| Crystal | Space group | Case | Functional | Remark | Result |
|---|---|---|---|---|---|
| the reaction CH3C(CH2)CH3* → CH3C(CH2)CH2* + H* on Mo(321) | - | - | r2SCAN+rVV10//rev-vdW-DF2 | not checked against measurements | reaction energy (each species adsorbed separately) -1.04 eV |
| the aqueous equilibrium [In(H2O)6]³⁺ + C10H12N2O8⁴⁻ ⇌ [In(C10H12N2O8)(H2O)2]⁻ + 4 H2O | - | ligand, in any protonation state: ethylenediaminetetraacetate | PBE0-D3(BJ)/SMD//B3LYP-D4 with no outer waters | the same calculation in ωB97M-V/SMD missed its lab check; the method's mean absolute error on like measurements is 8.8 log units | log10 of the binding constant at 25 °C 60.0 |
| hydroxylated β-Ga2O3(010), with 5.8 terminal OH and 5.8 bridging OH per nm², after replacing 11.6 OH per nm² by F | - | removal of one surface atom as GaF3(g), 1.37 nm² cell | r2SCAN+rVV10 | not checked against measurements; a rebuilt layer, which a real surface needn't reach; an upper bound | removal energy (at the easiest site found, with any ligands taken from the surface) 5.27 eV |
| monoclinic hafnium dioxide | - | complex of C substituting for O and S substituting for O (C_{O}–S_{O}), charge +4, at a 3-fold site of O, C1 symmetry, local vibrational mode: the 2nd highest of 3, mainly a stretch of O-C | HSE06 at r2SCAN's lattice | its lab check passed, but had no case like this | harmonic wavenumber 1208 cm-1 |
| Cu(111) (clean surface) | - | reaction Hf(OtBu)4 → Hf(OtBu)3* + OtBu* (Hf(OtBu)4 = tetrakis(tert-butoxo)hafnium) at a full inhibitor layer of butanethiol (bound by BuSH → C4H9S* + ½ H2; 6.1 per nm²), 1.48 nm² periodic slab, gas held at 10 Pa | transition-state theory on r2SCAN+rVV10 | not checked against measurements; a higher saddle may lie on the way; a surface atom is drawn up, over an unknown barrier; an inhibitor lifts off the surface, over an unknown barrier; an unconfirmed saddle; includes a rearrangement of the surface; the inhibitors move aside, over an unknown barrier; with estimated vibrations | Arrhenius activation energy of the reaction from the adsorbed state (250 °C) 2.97 eV; log10 of the prefactor of the reaction from the adsorbed state in s⁻¹ (250 °C) 12.7; log10 of the rate constant of the reaction from the adsorbed state in s⁻¹ (250 °C) -15.9; log10 of the forward rate per site in s⁻¹, ignoring the reverse reaction (250 °C) -28.4 |
| organosilicate glass (SiCOH) with one methyl group to each Si (modelled as Si22C22O33H66) | - | reaction Si-O + H2 → Si-H + H-O of one molecule with one Si-O bond, at one 1.63 Å bond picked as typical, with the attacked Si bonded to 3 O and 1 C, and the leaving O to 2 Si at an angle of 133° to the bond | r2SCAN on r2SCAN+rVV10 geometries | the same calculation in r2SCAN+rVV10 missed its lab check on reaction energies; the glass is a bond-switching model | reaction energy (from the free gas and the empty glass, negative if favourable) 1.30 eV |
| cubic aluminum | Fm-3m | substrate-free layer, 0.42 nm thick, parallel to the (110) plane, number of atomic layers: 3, T: 300 K, transport axis: [1-10] | PBEsol on rescaled r2SCAN geometries | not checked against measurements | ballistic conductance per width 9.43 G₀/nm; ballistic conductance per cross-sectional area 1.72 ×10¹⁵ S/m²; ratio to the bulk's ballistic conductance per area 1.18; ratio to the bulk's conductivity (at the same constant relaxation time) 1.04 |
| monoclinic IGZO | P2/m | Se substituting for O (Se_{O}), ordered-cation cell, O site, neighbours 1 Ga + 3 In, d_avg = 2.15 Å, M = 1 μB (q = +1), M = 0 μB (q = 0), metastable at q = +1 | hybrid DFT (HSE06) | one charge is never the lowest (negative U); the carrier changes its orbital on the way; from an extrapolated curve; such barriers missed their lab check, and real ones can be far lower | classical capture barrier from the configuration-coordinate curves (hole capture at charge 0) 0.00 eV |
| reaction Ta(N(CH3)2)(NH)* + H* → Ta(NH)* + HN(CH3)2* on N-terminated ε-TaN(10-11) | - | - | harmonic transition-state theory on rev-vdW-DF2 | this method missed its lab check on barriers; the saddle is only one stage's, and another may be higher; DFT didn't follow the whole path | log10 of the forward rate constant in s⁻¹ (200 °C, per site at unit coverages) -8.7; log10 of the forward rate constant in s⁻¹ (300 °C, per site at unit coverages) -4.7; log10 of the forward rate constant in s⁻¹ (400 °C, per site at unit coverages) -2.0; log10 of the backward rate constant in s⁻¹ (300 °C, per site at unit coverages) 5.1 |
| gas-phase dissociative electron attachment e⁻ + SiEt(OMe)2 → Si(OMe)2 + C2H5⁻ | - | - | CCSD(T)//ωB97X-D3(BJ) | not checked against measurements | thermochemical threshold energy at 0 K 1.73 eV |
| amorphous Ga-Zn mixed oxide with a molar Ga-to-Zn ratio of 1:5 | - | Ga atom (bonded to 5 O; to 4 O without the defect; 3.64 Å from the defect) at an O vacancy holding one H (charge -1; as H on metal; the missing O was bonded to 2 Ga and 1 Zn; nearest metals Ga at 1.7 Å, Zn at 1.8 Å, Ga at 2.5 Å, Zn at 3.1 Å and Zn at 3.3 Å) | HSE06 on r2SCAN geometries | such values missed their lab check; a learned potential made the glass; metals trap two of the electrons, and in HSE06 such forms are almost never as stable as charge +1 | quadrupole coupling C_Q of ⁷¹Ga -27.4 MHz |
| cubic metallic rhodium | Fm-3m | uniaxial tension along [100] superimposed on a constant hydrostatic pressure of 8 GPa, other stress components relaxed, stress and strain relative to the hydrostatic state | RPBE | not checked against measurements; in r2SCAN an instability sets in before the peak | ideal tensile strength (first peak of the true stress) 38.6 GPa; engineering tensile strain at the peak stress 32.5 % |
| α-aluminium oxide | R-3c | Al vacancy (V_{Al}), charge 0, spin 3/2, about C3 symmetry, nucleus: O with 4 Al at 1.86 to 2.08 Å, 2.29 Å from the atom with the most spin, mean of 3 alike | PBEsol on HSE06 geometries | the ground state is unsure | isotropic ¹⁷O hyperfine coupling a -7.90 MHz; axial ¹⁷O hyperfine coupling b (A∥ = a + 2b) -8.27 MHz; quadrupole coupling eQVzz/h of ¹⁷O 3.26 MHz; net spin on the atom (in its Voronoi cell) 0.151 electrons |
| cubic cobalt disilicide | Fm-3m | Si self-interstitial (Si_{i}) | DFT (r2SCAN) | not checked against measurements; its lowest form is Si on Co's site plus Co interstitial | effective formation energy (stoichiometric crystal at 300 °C) 1.45 eV; binding energy (positive if they attract) (Si on Co's site and Co interstitial) -0.26 eV |
| a-Si3N4 slab terminated by NH2 (4.3 nm⁻²) and NH (4.3 nm⁻²) | - | reaction N-H* + Ta(NtBu)(NMe2)3 → N-Ta(NtBu)(NMe2)2* + HNMe2 (Ta(NtBu)(NMe2)3 = (tert-butylimido)tris(dimethylamido)tantalum), slab cell with a surface area of 1.16 nm² | r2SCAN+rVV10 | crowded by its periodic images; one patch of a glass that a learned potential made; the slab has a lower form | H-N distance at the transition state (a bond that the reaction forms) 1.37 Å; Ta-N distance at the transition state (a bond that the reaction forms) 2.34 Å; N-H distance at the transition state (a bond that the reaction breaks) 1.25 Å; Ta-N distance at the transition state (a bond that the reaction breaks) 2.20 Å; lower bound on the transition state's imaginary frequency 1059 cm-1; zero-point correction to the transition-state energy (relative to the separated reactants) -0.04 eV |
| H_i near the a-HfO2/a-InGaZn4O7 interface | - | depth of 3.9 Å in amorphous InGaZn4O7 from interface 2, 1 O neighbor(s) in charge state +1, 2 Zn neighbor(s) in charge state -1, E_F = E_VBM of a-InGaZn4O7, referenced to molecular H2 | HISS | one site in one model; not checked against measurements | formation energy (charge +1) -3.82 eV; formation energy (charge -1) 4.39 eV |